Calculated properties

## O8 Si3 Zr1(1 0 0) surface in Cmmm, 9.1 Å film
HSE06@PBE results
calculated minimum direct energy gap: 3.915 eV

## Al1 N3 Sc2 in Immm
LAK results
calculated minimum direct energy gap: 2.316 eV